DFT results

Task: estimate the RPBE result for the (001) surface plane of tetragonal Fe4GeSi (P4/nmm) (remark: relaxed again to a c axis 6% longer than its try's).
Answer: E_ads(H) from RPBE 0.19 eV, ΔE_CH3* (RPBE) 0.61 eV and RPBE adsorption energy difference ΔE_H − ΔE_CH3 -0.42 eV

Task: estimate the RPBE result for the (111) surface plane of cubic intermetallic IrInSn (F-43m).
Answer: E_ads(H) from RPBE -0.28 eV

Q: What does RPBE give for the (001) surface plane of orthorhombic tantalum aluminum boride (Ta2AlB2) (Pmmn) (slab: large)?
A: The E_ads(H) from RPBE is -0.62 eV.

Task: estimate the RPBE result for the (100) surface plane of monoclinic Ag2In8As7Te3 (Cm).
Answer: E_ads(H) from RPBE -0.05 eV, E_ads(Cl) from RPBE -0.20 eV and hydrogen adsorption energy minus chlorine adsorption energy calculated with the RPBE functional 0.14 eV

Task: estimate the RPBE result for the (001) surface plane of tetragonal TbRuAsO (P4/nmm).
Answer: E_ads(H) from RPBE -0.61 eV

Q: What does RPBE give for the (001) surface plane of tetragonal tin germanide (Sn3Ge) (I-42d)?
A: The E_ads(H) from RPBE is -0.05 eV, the E_ads(N) from RPBE is 1.20 eV and the hydrogen adsorption energy minus nitrogen adsorption energy calculated with the RPBE functional is -1.26 eV.

Q: What does RPBE give for the (102) surface of stannite Cu2HgGeTe4 (I-42m)?
A: The E_ads(H) from RPBE is -0.24 eV.

Task: estimate the RPBE result for monoclinic scandium hafnium titanium nitride (ScHfTi2N4) (C2/m).
Answer: E_ads(H) from RPBE -0.16 eV

Q: What does RPBE give for the (10-14) surface plane of rhombohedral hafnium nickel hydride (HfNiH3) (R-3c)?
A: The E_ads(H) from RPBE is -0.46 eV.

Q: What does RPBE give for the (001) surface plane of monoclinic K2InCr2HfS8 (C2/m) (slab: large)?
A: The E_ads(H) from RPBE is -0.21 eV, the ΔE_OH* (RPBE) is 0.80 eV and the RPBE adsorption energy difference ΔE_H − ΔE_OH is -1.01 eV.

Task: estimate the RPBE result for the (001) surface of BaCaZn (P4/nmm) (slab: large).
Answer: E_ads(H) from RPBE -0.44 eV, ΔE_NH2* (RPBE) -0.58 eV and RPBE adsorption energy difference ΔE_H − ΔE_NH2 0.13 eV

Task: estimate the RPBE result for the (010) surface of NiIn3 (Cmcm) (remark: relaxed again to a volume 8% larger than its try's).
Answer: E_ads(H) from RPBE 0.22 eV

Task: estimate the RPBE result for the (21-1) surface plane of monoclinic hafnium niobium oxide (HfNbO4) (P2_1/c).
Answer: E_ads(H) from RPBE -0.09 eV

Task: estimate the RPBE result for the (0001) surface plane of hexagonal KTi2O2N (P6_3/mmc) (slab: large).
Answer: E_ads(H) from RPBE 0.09 eV

Q: What does RPBE give for the (111) surface plane of tetragonal intermetallic Cu2NiAl (P4/mmm) (slab: large)?
A: The E_ads(H) from RPBE is -0.30 eV, the ΔE_CH3* (RPBE) is 1.11 eV and the RPBE adsorption energy difference ΔE_H − ΔE_CH3 is -1.42 eV.

Task: estimate the RPBE result for the (01-12) surface plane of rhombohedral Sc5Se6S2 (R-3m).
Answer: E_ads(H) from RPBE 0.10 eV